Crystal	Symmetry	Functional	Calculated VBM–CBM gap [eV]
In2 O5 P1	P$\bar{1}$	revPBE+D3(BJ)	2.3